When HfI4 adsorbed on a full inhibitor layer of (dimethylamino)trimethylsilane (bound by SiMe3(NMe2) → SiC5H14N* + ½ H2; 2.0 per nm²) on clean tungsten (110) surface (1.48 nm² surface unit cell) is calculated with r2SCAN+rVV10 (remark: it binds more strongly between the inhibitors), the shortest distance from the molecule's I to an inhibitor's H is 3.14 Å, the height of the precursor's Hf above the undisturbed layer's top heavy atom is 2.6 Å and the net Bader charge of the adsorbed molecule is -0.13 e.